DFT results

| Crystal | Symmetry | System | Functional | Remark | Result | measured |
|---|---|---|---|---|---|---|
| Nb3B2 | P4/mbm | (100) surface, 6.2 Å film | LDA | - | density of states within about 0.2 eV of the Fermi level 0.849 states/eV per atom | - |
| OTeV | Cmmm | (100) face, film thickness 6.4 Å | GGA-PBE | - | computed band gap 0.00 eV | - |
| HfSi$_{4}$V | Amm2 | (010) face, film thickness 7.1 Å | GGA-PBE | - | electron affinity 4.55 eV | - |
| CoNiSi$_{4}$ | Pmmn | (100) face, film thickness 3.8 Å | GGA-PBE | - | work function 4.61 eV | - |
| rock-salt AgCl | Fm-3m | (001) face, film thickness 11.2 Å | HSE | - | electron affinity 3.99 eV | AgCl (Fm-3m): electron affinity 3 eV |
| zinc-blende CdS | - | H$_{\mathrm{i}}^{×}$ center, 32-site supercell, μ_S at the S-rich limit | GGA-PBE | doubtful: it includes the strain energy of another functional's geometry | defect formation energy 1.94 eV | - |
| AuCu3-type LaSn$_{3}$ | - | - | revPBE | - | density of states within about 0.4 eV of the Fermi level 0.585 states/eV per atom | - |
| Cu$_{3}$Ni$_{2}$ | C2/m | - | GGA-PBEsol | - | computed band gap 0.00 eV | - |
| AsGaInSb | P3m1 | (11-20) face, film thickness 4.4 Å | PET-OMAD-S (machine-learned potential) | - | surface energy 0.34 J/m2 | - |
| N$_{3}$Ti$_{2}$Zr | P-3m1 | V$_{\mathrm{N}}^{×}$ center (next to 6 Ti), 24-atom supercell | GGA-PBE | - | mean outward shift of the defect site's first shell of neighbours 0.074 Å; largest shift of a host atom 0.074 Å | - |
| L12 AlZr$_{3}$ | - | (111) face, film thickness 7.6 Å | GGA-PBE | - | surface energy 1.73 J/m2 | - |
| AgO$_{3}$Ta | R-3c | Ag$_{\mathrm{Ta}}^{×}$ center, 40-atom supercell, referenced to the pure elements | PET-OMat-S (machine-learned potential) | - | defect formation energy 11.98 eV | - |
| Ge$_{2}$HfO$_{8}$Sn | Cmm2 | H$_{\mathrm{i}}^{×}$ center, 24-atom supercell, referenced to the pure elements | LAK | doubtful: it includes the strain energy of another functional's geometry | defect formation energy 2.04 eV | - |
| NbS$_{4}$W | - | Ta$_{\mathrm{Nb}}$ center in a sheet, 1-in-6 replacement | r2SCAN+SOC | - | work function 6.07 eV | - |
| ordered Ga$_{0.75}$Al$_{0.25}$P | P3m1 | V$_{\mathrm{P}}^{×}$ center (site 3 of 4), 32-atom supercell, referenced to the pure elements | GGA-PBEsol | - | defect formation energy 3.29 eV | - |
| HfOTe | P3m1 | (11-20) face, film thickness 8.8 Å | r²SCAN | - | electron affinity 4.38 eV | - |